At the r²SCAN with half a core hole level, an O atom (neighbours Zn at 1.86 Å (which has 3 O), In at 2.03 Å (4 O), In at 2.19 Å (6 O); 2.82 Å from the defect) at an O vacancy (charge +2; the missing O was bonded to 2 In and 1 Ga; nearest metals In at 2.4 Å, In at 2.5 Å, Ga at 2.9 Å, Ga at 3.0 Å and Zn at 3.1 Å) in low-density amorphous structure of InGaZnO4 at 5.53 grams per cubic centimetre (1 eV broadening, energy scale calibrated to ZnO's measured peak) (remark: not checked against measurements; a learned potential made the glass) shows an O K-edge absorption intensity at the top of peak 1 of 3 (as a cross section) of 1.06 Mb, an absolute height of the 2nd of 3 peaks in the oxygen K-edge absorption spectrum of 0.84 Mb and an absolute height of the 3rd of 3 oxygen K-edge absorption peaks of 0.47 Mb.